DFT results

CaScNi₂Ga₂ intermetallic (P3̄m1)
functional: PBEsol
bulk modulus: 78 GPa